DFT results

When Cs2AgScCl6 (P-3m1) is calculated with DFT (PBEsol), the formation energy per atom is -1.9 eV/atom.